Within r2SCAN, MoNi3Ga2 (P4/mmm) is found to have an electronic density of states near the Fermi level (within about 0.4 eV) of 0.661 states/eV per atom.
A neutral Cu-on-Si antisite in BaCuSi (P213) (24-atom cell) was studied in r2SCAN, where its electronic density of states near the Fermi level (within about 0.4 eV) equals 0.448 states/eV per atom.
A neutral Sn-on-Cd antisite (site 2 of 2) in Cd3SnSe4 (P4/mmm) (32-atom cell) was studied in HSE06, where its electronic density of states near the Fermi level (within about 0.4 eV) equals 0.111 states/eV per atom.
Within PBEsol, the point defect Hf(Ga)^0 in Hf4InGa (P4/mcc, no. 124) (24-atom simulation cell) is found to have an electronic density of states near the Fermi level (within about 0.4 eV) of 0.835 states/eV per atom.
Within r2SCAN, Cr6Rh5Pt (Immm, no. 71) is found to have an electronic density of states near the Fermi level (within about 0.4 eV) of 1.030 states/eV per atom, a spin polarization ratio near the Fermi energy of 20.72 % and a largest local spin magnetic moment μ_spin of 2.502 Bohr magnetons.
Within r2SCAN, the point defect V(Y)^0 (next to 3 Sn, 3 Te and 2 Y) in Y10Sn3Te3 (P-62m, no. 189) (32-atom simulation cell) is found to have an electronic density of states near the Fermi level (within about 0.4 eV) of 0.676 states/eV per atom.
Within HSE06, the point defect Rh(Mn) in full-Heusler MnCo2Si (sublattice concentration 1/8) is found to have an electronic density of states near the Fermi level (within about 0.4 eV) of 0.192 states/eV per atom, a spin polarization ratio near the Fermi energy of 56.22 %, a total spin magnetic moment of the cell of 42 Bohr magnetons and a largest local spin magnetic moment μ_spin of 3.525 Bohr magnetons.
The point defect Zr(Cu)^0 in Zr2CuP (Amm2, no. 38) (28-atom simulation cell) was studied in PBEsol, where its electronic density of states near the Fermi level (within about 0.4 eV) equals 0.613 states/eV per atom.